r2SCAN meta-GGA predicts that Cd5S2Te3 in Imm2 has a harmonic average of the effective mass of holes over crystal directions of 0.438 mₑ.

PET-OMat-S (machine-learned potential) gives AgHg2TlS4 in I-42m a c44 of 24.17 GPa and a ν (Hill average) of 0.348.

HSEsol gives Pd2Au2Zn in Fmmm a calculated Eg of 0.0 eV.

r2SCAN meta-GGA predicts that SrMgAl4 in P-3m1 has a unit-cell parameter a of 4.630 Å and a lattice constant c of 7.262 Å.

GGA-PBEsol predicts that the (110) surface of Y2TeSe in P4mm (thickness t = 8.7 Å) has a WF of 2.9 eV.

r2SCAN+D3(BJ) gives YScSi in I4/mmm a formation energy from the elements of -0.8 eV per atom.

GGA-PBEsol predicts that the (110) surface of Mg4Ag5Bi in P4/mmm (thickness t = 7.1 Å) has a mean density of states in a window of roughly ±0.2 eV centred on EF of 0.373 states/eV per atom.

MACE-MPA-0 (machine-learned potential) gives Sb substituting for As in LaPdAs in P63/mmc (1 in 8) an energy of substitution of 0.5 eV.

SG4 gives the (100) surface of SrMgZnGe2 in I-4m2 (thickness t = 8.8 Å) a WF of 3.3 eV.

PET-OMAD-S (machine-learned potential) gives Sr2ZnNP in P2_1/m a Voigt–Reuss–Hill shear modulus of 33.04 GPa, a Young's modulus (Voigt–Reuss–Hill average) of 82.73 GPa, a ν (Hill average) of 0.252, a polycrystalline longitudinal sound velocity of 4.708 km/s, a S-wave velocity of the polycrystalline material of 2.711 km/s and a Debye temperature from elastic constants of 324.4 K.

SG4 gives the (010) surface of Zn2SeTe in Cm (thickness t = 8.3 Å) a conduction band minimum below the vacuum level of 3.5 eV.

r2SCAN meta-GGA gives a neutral arsenic vacancy (site 4 of 4) in In5Ga3P3As5 in Pmm2 (32-atom simulation cell) a mean outward NN displacement Δr around the defect of -0.232 Å and a maximum host-atom displacement of 0.560 Å.

r2SCAN meta-GGA predicts that a tantalum-on-hafnium substitution in Hf3Ti3GeSi2 in P31m (1 in every 9 substituted) has a mean density of states in a window of roughly ±0.4 eV centred on EF of 0.514 states/eV per atom.

r2SCAN meta-GGA gives a germanium-on-zinc substitution (site 1 of 2) in zinc orthovanadate (Zn3V2O8) in Cmce (1 in every 6 substituted) a unit-cell parameter a of 6.111 Å, a b of 11.52 Å, a lattice constant c of 8.364 Å, an average nearest-neighbor distance at the 6-coordinate dopant site of 2.176 Å and a ΔV/V (per-atom volumes) of 2.287 %.

HSE06 hybrid DFT gives the (100) surface of HfCoPt2 in I4/mmm (thickness t = 3.9 Å) a calculated Eg of 0.0 eV.

GGA-PBEsol gives the (11-20) surface of In2GaPSb2 in P3m1 (thickness t = 8.7 Å) a surface energy per unit area of 0.5 J/m2.

GGA-PBEsol predicts that an iron-on-cobalt substitution in Co2In3 in P-3m1 (1 in every 12 substituted) has an energy of substitution of 0.3 eV.

HSE06 hybrid DFT gives a neutral molybdenum vacancy in Ti2Mo2C3 in R-3m (28 atoms per supercell, pure elements as reference) (remark: doubtful: it includes the strain energy of another functional's geometry) a ΔEf of 4.6 eV.

PET-OMat-S (machine-learned potential) predicts that ScHf4N4 in I4/m has a bulk modulus of 198 GPa.

HSEsol predicts that a (110) film of Fe4Ge (about 9 Å thick, with Os for the outermost Fe) has a calculated Eg of 0.0 eV.

r2SCAN meta-GGA predicts that the (110) surface of IrNiSi in F-43m (thickness t = 3.8 Å) has a WF of 5.2 eV.

GGA-PBEsol gives the (100) surface of Co3Pt4Ni2 in C2/m (thickness t = 7.8 Å) a surface energy per unit area of 2.4 J/m2.

DFT-LDA predicts that CuPd4O8 in R3m has a mean density of states in a window of roughly ±0.4 eV centred on EF of 0.524 states/eV per atom and a largest local spin magnetic moment μ_spin of 0.004 Bohr magnetons.

r2SCAN meta-GGA predicts that Ge substituting for Al (14-fold site) in V2Al3 in C2/m (16.7% Ge) has a unit-cell parameter a of 9.025 Å, a b of 3.428 Å, a lattice constant c of 6.343 Å, an average nearest-neighbor distance at the 14-coordinate dopant site of 2.848 Å and a ΔV/V (per-atom volumes) of -0.787 %.